Simulation summary

With rev-vdW-DF2, we obtain for the reaction Ru(PhEt)* → Ru* + PhEt* on Ru(10-11) (PhEt: ethylbenzene) (remark: close to its periodic image, so may depend on the cell's size; DFT didn't follow the whole path) a TS Ru···C distance (bond cleavage) of 3.22 angstrom, a ν‡ (magnitude of the imaginary frequency, fixed slab) of 65 cm-1, a q_Bader(ads) at the TS of -0.52 e and a ZPE difference between transition state and initial state of -0.11 eV.